charge-compensated Al/Ti co-doped polar orthorhombic Hf$_{0.5}$Zr$_{0.5}$O$_2$ (Pca2_1) with Al on 6.25% and Ti on 3.12% of cation sites and vacancies on 1.56% of O sites, fully relaxed, one Zr$_{15}$Hf$_{14}$Al$_2$TiO$_{63}$ SQS, uniform shift-across (SA) switching path through Pbcm, O passing through the cation planes / r2SCAN+rVV10 (remark: this method missed its lab check; real films switch at far lower fields) / ideal coercive field from the steepest point of the switching energy profile, forward 15.9 MV/cm / E$_c$ (intrinsic, max. path slope, backward) 15.0 MV/cm
an O vacancy near the interface of HfO2/SiO2 on Si(110), 4.8 Å into the amorphous HfO2 from interface 2, the first interface of SiO2 with HfO2, total charge +1, reaction: H in the O vacancy → the vacancy + H on a nearby anion / HSE06 (remark: one path at one site in one model; not checked against measurements) / forward activation energy 2.81 eV
Si$_3$N$_4$/Si(111), Si atom (bonded to 4 N at 1.66 to 1.82 Å; 2.3 Å from the defect's centre; 4.6 Å into the amorphous Si3N4 from the interface) at interstitial H (charge +1; 3.3 Å into the amorphous Si3N4 from the interface) in a stack / r2SCAN ΔSCF on HSE06 geometries (remark: atoms' shifts narrowly missed their lab check; one small model of the interface; the frozen core made Si's shifts 12% too large in test molecules) / Si 2p binding energy shift with respect to the same atom without the defect 1.10 eV
C in Fd$\bar{3}$m, $\mathrm{Ge_{C}}$–$\mathrm{C_{i}}$ complex, charge -1, spin 1/2, about Cs symmetry, nucleus: C with 3 C at 1.33 to 1.40 Å, part of the defect and with the most spin / PBEsol on HSE06 geometries / carbon-13 contact hyperfine coupling 48.4 MHz / b(¹³C) (where A∥ = a + 2b) 71.8 MHz / Voronoi atomic spin population ρ 0.600 electrons
aqueous [VF4(OH)(H2O)]⁻, octahedral, doublet / B3LYP-D4/C-PCM with no outer waters / O–H distance for the bond involving the most positive hydrogen atom 0.971 Å / zero-point vibrational energy 121.3 kJ/mol / vanadium coordination number (CN) 6
bare HfN(100), 0.81 nm² cell / r2SCAN+rVV10 / electron work function 2.45 eV
a-InGaZnO (In:Ga:Zn = 3:2:1), Ga atom (bonded to 4 O; 3.07 Å from the defect) at an O vacancy holding one H (charge +1; as H on metal; the missing O was bonded to 2 In and 1 Ga; nearest metals In at 1.9 Å, In at 2.1 Å, Ga at 2.7 Å, Ga at 3.1 Å and Ga at 3.4 Å) / r²SCAN (remark: such values missed their lab check; a learned potential made the glass) / ⁷¹Ga QCC (C_Q) -21.5 MHz / asymmetry parameter η of the electric field gradient tensor 0.24
β-Si$_3$N$_4$(0001) covered with NH$_2$ (6.0 nm⁻²) and NH (6.0 nm⁻²), band of the antisymmetric Mo-F stretch of F bonded to Mo (mixed with the motion of the slab's own bonds; 2 modes per cell) at the reacting site after the step N-H* + MoF6 → N-MoF5* + HF, computational cell 1.5 nm² in area / rev-vdW-DF2 (remark: not checked against measurements; other bonds also changed, which the equation doesn't show; the product may have lower forms; less sure, as it couples to atoms that were held) / IR band intensity per simulation cell (electric field along the surface normal) 21 km/mol
α-cristobalite SiO$_2$(101) at a hydroxyl coverage of 4.9 nm⁻² (one OH per silanol Si), reaction O-AlEt2* + H2 → O-AlHEt* + C2H6 (co-reactant's ligand exchange; following O-H* + AlEt3 → O-AlEt2* + C2H6; the grafted Al is bonded to one O and one OH of the surface), simulation box cross-sectional area: 1.63 nm2 / transition-state theory on rev-vdW-DF2//r2SCAN+rVV10 (remark: r2SCAN+rVV10 missed its lab check on barriers) / base-10 logarithm of the forward reaction rate (s⁻¹ per vacant site) for the gaseous reactant at 1 Torr and 100 °C -16.0 / base-10 logarithm of the forward reaction rate (s⁻¹ per vacant site) for the gaseous reactant at 1 Torr and 200 °C -11.5 / base-10 logarithm of the forward reaction rate (s⁻¹ per vacant site) for the gaseous reactant at 1 Torr and 300 °C -8.6 / base-10 logarithm of the forward reaction rate (s⁻¹ per vacant site) for the gaseous reactant at 1 Torr and 400 °C -6.6
amorphous In-Ga oxide (In:Ga = 2:1), O atom (bonded to 2 In and 1 Ga at 1.92 to 2.13 Å) (the lower in coupling of 2 such), defect-free, quenched sample 3 / LAK on r2SCAN geometries (remark: such values missed their lab check; a learned potential made the glass) / ¹⁷O NMR quadrupolar coupling parameter C_Q 4.34 MHz
initially bare bixbyite Y2O3(111), after adsorbing 6.2 HBr per nm², 1.94 nm² cell / r2SCAN+rVV10 (remark: a rebuilt layer, which a real surface needn't reach) / mean atoms-in-molecules (AIM) charge by Bader partitioning for added Br with Y coordination number 3 -0.74 e / average Br–Y bond length of added Br bonded to 3 Y 2.981 Å
Ti-substituted ZnO (P63mc, Zn-site dopant fraction 6.25%, dopant concentration 2.6×10²¹ cm⁻³), neutral-dopant supercell, cell held at the pristine r2SCAN lattice, mirror-only site symmetry, spin-orbit coupling omitted / HSE06 on r2SCAN geometries (remark: this method missed its lab check; another form is close in energy, and other methods may prefer it) / electron optical mass parallel to c for the rigid-band host at equal carrier concentration 0.538 m_e / Drude effective mass transverse to the c axis of the dopant-free host with the same number of electrons in rigid bands 0.557 m_e
GaAs, $\mathrm{Zr_{Ga}}$, charge state q = 0, spin S = 1/2 / HSE06 (remark: from a small supercell, whose images affect the defect strongly) / Zr–As distance to the 4 nearest As neighbors 2.60 Å / harmonic zirconium–arsenic stretch constant for the 4 closest arsenic atoms 8.2 eV/Å²
OH-terminated m-HfO$_2$($\bar{1}$11) (terminal OH: 2.3 nm⁻², bridging OH: 2.3 nm⁻²), surface O atom (bonded to 3 Hf, and to Mo of the adsorbate; 1.6 Å below the adsorbate-free surface's top heavy atom) beside the adsorbed product of the step O-H* + O-MoO2Cl* → (O)2MoO2* + HCl (earlier: MoO2Cl2 binds at O-H and loses Cl as HCl), coverage = 0.76/nm2 / r2SCAN ΔSCF on r2SCAN+rVV10 geometries (remark: its lab check passed, but had no case like this; the product may have lower forms) / O 1s core-level binding energy (CLBE, from the surface's pre-adsorption vacuum level, aligned to one measured peak) 534.69 eV / O 1s core-level shift with respect to the substrate line -0.51 eV / O 1s CLS in the initial-state approximation, relative to the substrate peak -0.61 eV / O 1s final-state shift vs. the substrate line 0.10 eV
bare TiN(100), ordered monolayer of the carboxylic acid C7HF5O2 (R-COOH → RCOO* + ½ H2, R = pentafluorophenyl) / optB88-vdW on rev-vdW-DF2 geometries (remark: not checked against measurements; a small difference, which magnifies errors) / ΔE per added molecule (2.80 → 3.20 molecules/nm², ΔE < 0 favorable) -3.5 eV / ΔE per added molecule (3.20 → 3.74 molecules/nm², ΔE < 0 favorable) -3.6 eV
wurtzite GaN in P63mc, Fe on Ga's site next to Li on Ga's site, charge 0, spin 5/2, about C1 symmetry, nucleus: Ga with 4 N at 1.93 to 1.96 Å, 3.2 Å from the atom with the most spin / r2SCAN on HSE06 geometries (remark: the ground state is unsure; may be spin-contaminated; the isotropic part lacks core polarization; in a test radical the isotropic part was over 25% off the all-electron value) / A$_{iso}$(⁶⁹Ga) 18.0 MHz / anisotropic part (A∥ − a$_{iso}$)/2 of the ⁶⁹Ga hyperfine interaction 2.11 MHz
an N vacancy with added 2 F near the interface of Al2O3 on Al0.25Ga0.75N(0001), 1.5 Å into the Al0.25Ga0.75N from interface 1, the Ga face, (0001), of Al0.25Ga0.75N against Al2O3 / HISS (remark: one site in one model; one charge is only metastable; includes a wider rearrangement of the stack; the defect moves or rebonds away from this site; the same calculation in HSE06 missed its lab check) / (+2/+1) charge transition level above the VBM of Al$_{0.25}$Ga$_{0.75}$N -0.04 eV
capacitor at V = 0 (film: wurtzite Al$_{0.86}$B$_{0.14}$N (0001), both electrodes: CoSi$_2$ (111) with Si termination), N = 8 cation planes, ordered alloy, minority cation in zigzag chains, fluorite-type CoSi$_2$ strained to the film, abrupt monodomain model / LDA on r2SCAN+rVV10 geometries (remark: not checked against measurements; the electrode is strained by up to 7.1%; an electrode reconstructed) / E$_⊥$ in the film (normal to the film plane, negative if opposing P) 1.3 MV/cm
pristine (100) face of ZrN, ordered monolayer of the thiol C10H5F17S (R-SH → RS* + ½ H2, R = 1H,1H,2H,2H-perfluorodecyl) / optB88-vdW on rev-vdW-DF2 geometries (remark: this kind of calculation missed its lab check) / grafting density σ with minimum energy per molecule (σ = 2.73, 3.18 or 3.82) 2.73 molecules/nm²
AlSb (F-43m) with Be on 6.25% of the Al sites (1.1×10²¹ cm⁻³), periodic array of neutral dopants, at the undoped r2SCAN+rVV10 lattice / r²SCAN (remark: not checked against measurements) / mean linear eigenstrain of the cell -0.536 % / Δa/a per unit doping concentration -5.00 Å3 / calculated lattice-strain contribution to the doping-induced band gap change -0.022 eV
solid Fe(C13H9)(C5H5) (C13H9 has SMILES c1ccc2c(c1)cc1cccc[c-]12), molecular crystal, space group Cmc21, 2 formula units per primitive cell / PBE0-D4//rev-vdW-DF2 (remark: the same calculation in rev-vdW-DF2 missed its lab check on differences between like compounds; melting and decomposition are ignored; this method overstates metal-organics' vapor pressures, on average over tenfold; a very soft mode may overstate the entropy and pressure) / common logarithm of the equilibrium vapor pressure in Pa at 25 °C -1.1 / common logarithm of the equilibrium vapor pressure in Pa at 75 °C 1.4 / common logarithm of the equilibrium vapor pressure in Pa at 125 °C 3.2 / common logarithm of the equilibrium vapor pressure in Pa at 175 °C 4.6 / subl. temp. (VP = 1 mmHg) 367 K
gas-phase dissociation NbCl5(SMe2)⁻ → NbCl5⁻ + Me2S / ωB97M-V//ωB97X-D3(BJ) (remark: not checked against measurements) / D(0 K) 0.62 eV
an O vacancy in amorphous In-La oxide (In:La = 5:1) / DD-PBE0 (remark: a learned potential made the glass; not checked against measurements; some of its traps are shallow in r2SCAN, and may ionise in a larger cell; at some sites another trap is over 1 eV lower) / SD of the (+2/0) CTL over sites 0.46 eV / site-to-site standard deviation of the +2/0 thermodynamic transition level, allowing any energy-lowering hop in each charge state 0.47 eV / std. dev. over sites of the (+2/0) charge-state transition level, both charges at a fixed site 0.50 eV
I–H bond scission in adsorbed HI on Mo(321) with an I precoverage of 6.3 × 10^14 cm⁻², slab area 1.11 × 10⁻¹⁴ cm² per cell / optB88-vdW//rev-vdW-DF2 (remark: the same calculation in rev-vdW-DF2 missed its lab check on clean surfaces' barriers; the clean surface's value is doubtful) / change in transition-state energy from the clean surface, with both energies relative to the gas 0.43 eV